FrCl4F (space group C2/m) was studied in r²SCAN+rVV10, where its mean net atomic charge of Fr from Bader analysis equals 0.92 e, its mean net atomic charge of Cl from Bader analysis equals -0.07 e and its mean net atomic charge of F from Bader analysis equals -0.66 e.
Within r²SCAN+U, BaLaBiFeO6 (space group Cm) is found to have an on-site magnetic moment m_Bi of -0.07 μ_B and an on-site magnetic moment m_Fe of 3.87 μ_B.